First-principles data

We ran DD-PBE0 on HSE06 geometries on F on O's site next to interstitial F in bixbyite In2O3 in Ia-3 (charge +1, spin 1/2, about C1 symmetry, nucleus: In with 6 O at 2.09 to 2.22 Å, 2.09 Å from the atom with the most spin) (remark: the isotropic part lacks core polarization) and found that its A_iso(¹¹⁵In) is -286 MHz and its ¹¹⁵In dipolar hyperfine coupling T (A∥ = A_iso + 2T) is 5.95 MHz.

We ran r²SCAN on HSE06 geometries on a complex of a Si dopant on a Ga site and a Zn antisite on the Ga site in monoclinic IGZO (InGaZnO4) in P2/m (Ga and Zn ordered in rows, charge +1, spin 1/2, about C1 symmetry, nucleus: In with 6 O at 2.16 to 2.23 Å, 4.63 Å from the atom with the most spin) (remark: the isotropic part lacks core polarization) and found that its A_iso(¹¹⁵In) is -28.7 MHz and its ¹¹⁵In dipolar hyperfine coupling T (A∥ = A_iso + 2T) is 0.53 MHz.